{"formula": "a-SiO2 with a surface OH coverage of 4.1 per nm²", "case": "bis(ethylcyclopentadienyl)ruthenium adsorbed on a full inhibitor layer of benzotriazole (bound by benzotriazole + OH* → C6H4N3* + H2O; 2.1 per nm²), 1.45 nm² periodic slab model", "xc": "transition-state theory on rev-vdW-DF2//r2SCAN+rVV10", "remark": "not checked against measurements; one patch of a glass that a learned potential made; the slab has a lower form; with estimated vibrations", "Arrhenius activation energy of molecular desorption (250 °C) [eV]": 0.85, "log10 of the rate constant of molecular desorption in s⁻¹ (150 °C)": 8.1, "log10 of the rate constant of molecular desorption in s⁻¹ (250 °C)": 10.1, "log10 of the rate constant of molecular desorption in s⁻¹ (350 °C)": 11.4}
{"formula": "bare (100) face of TiN", "case": "MoO2Cl2 adsorbed on a full inhibitor layer of HCOOH (bound by HCOOH → CHO2* + ½ H2; 5.6 per nm²), less one molecule per cell,, 1.78 nm² periodic slab model", "xc": "transition-state theory on optB88-vdW//r2SCAN+rVV10", "remark": "not checked against measurements; with estimated vibrations", "Arrhenius activation energy of molecular desorption (400 °C) [eV]": 1.85, "log10 of the rate constant of molecular desorption in s⁻¹ (250 °C)": 1.3, "log10 of the rate constant of molecular desorption in s⁻¹ (400 °C)": 5.2, "log10 of the rate constant of molecular desorption in s⁻¹ (550 °C)": 7.8}
{"formula": "bare W(110)", "case": "(cyclopentadienyl)tris(dimethylamido)hafnium adsorbed on a full inhibitor layer of trimethylamine (bound by NMe3 → C3H8N* + ½ H2; 3.4 per nm²), 1.48 nm² cell", "xc": "transition-state theory on optB88-vdW//r2SCAN+rVV10", "remark": "not checked against measurements; with estimated vibrations", "Arrhenius activation energy of molecular desorption (250 °C) [eV]": 0.76, "log10 of the rate constant of molecular desorption in s⁻¹ (150 °C)": 10.0, "log10 of the rate constant of molecular desorption in s⁻¹ (250 °C)": 11.8, "log10 of the rate constant of molecular desorption in s⁻¹ (350 °C)": 12.9}
{"formula": "bare Cu(111) surface", "case": "RuO4 adsorbed on a full inhibitor layer of 1-hexyne (bound by BuCCH → C6H9* + ½ H2; 6.1 per nm²), less one molecule per cell,, 1.48 nm² periodic slab model", "xc": "transition-state theory on rev-vdW-DF2//r2SCAN+rVV10", "remark": "not checked against measurements; the inhibitors move aside, over an unknown barrier; with estimated vibrations", "Arrhenius activation energy of molecular desorption (250 °C) [eV]": 2.67, "log10 of the rate constant of molecular desorption in s⁻¹ (150 °C)": -14.8, "log10 of the rate constant of molecular desorption in s⁻¹ (250 °C)": -8.7, "log10 of the rate constant of molecular desorption in s⁻¹ (350 °C)": -4.6}